Computed values

We ran r²SCAN+rVV10 on the etch step (*O)3Si(CH3) + HF(g) + H2O(g) → (*O)3SiF + CH4(g) + H2O(g) (HF replacing CH3, with H2O as the proton's relay) on α-cristobalite SiO2(101) with a surface Si-CH3 density of 4.9 nm⁻² (periodic slab with a lateral area of 1.63 nm²) (remark: charges from the smooth valence density) and found that its Bader effective charge of the reacting Si atom at the reaction's saddle point is 3.19 e, its Bader effective charge of the reacting C atom at the reaction's saddle point is -0.68 e, its Bader effective charge of the reacting F atom at the reaction's saddle point is -0.86 e and its Bader effective charge of the reacting O atom at the reaction's saddle point is -1.26 e.